- Si(100)-(2×1), with one OH and one H on each dimer, and every OH on the same side of the row, C atom (in a molecule with no bond to the surface; bonded to H and 2 C; one of 5 alike) of intact adsorbed aniline, coverage 0.85 per nm²: PBEsol ΔSCF on r2SCAN+rVV10 geometries (remark: not checked against measurements) core-level C 1s binding-energy shift (relative to C bonded to H and 2 C in gaseous aniline, 1.39 and 1.40 Å from its heavy neighbours) -0.70 eV
- a-SiO2 (4.1 OH/nm²), 1-hexyne adsorbed, 1.45 nm² cell: transition-state theory on ωB97M-V//r2SCAN+rVV10 (remark: not checked against measurements; one patch of a glass that a learned potential made; the slab has a lower form) Arrhenius activation energy of molecular desorption (250 °C) 0.86 eV, log10 of the rate constant of molecular desorption in s⁻¹ (150 °C) 7.0, log10 of the rate constant of molecular desorption in s⁻¹ (250 °C) 9.0, log10 of the rate constant of molecular desorption in s⁻¹ (350 °C) 10.3, log10 of the rate constant of molecular desorption in s⁻¹ (450 °C) 11.2
- F at an interstitial site in low-density amorphous InGaZnO4, ρ = 4.75 g cm⁻³, at a site where it rests at charge -1 as a fluoride ion, with F bonded to Ga at 2.06 Å, In at 2.18 Å, Fermi level at the conduction band minimum, against ½F2: HSE06 (remark: a learned potential made the glass; not checked against measurements; one site in one model) formation energy (charge -1) -3.33 eV
- hydroxylated monoclinic HfO2 (001) slab, 7.6 bridging OH per nm², etch step *Hf + *OH + HF(g) → *Hf-F + H2O(g) (HF turning OH into H2O), 1.06 nm² cell: r2SCAN+rVV10 Bader charge of the reacting O atom at the transition state -1.34 e, Bader charge of the reacting F atom at the transition state -0.78 e, Bader charge of the reacting H atom at the transition state 0.69 e